LiTaH4 in I41/amd (element: H) was studied in r²SCAN, harmonic, where its root-mean-square displacement of H along one axis at 298 K by r2SCAN equals 0.137 Å. Within r²SCAN, harmonic, ZrV2H3 in R-3m (element: H) is found to have a root-mean-square displacement of H along one axis at 298 K by r2SCAN of 0.128 Å.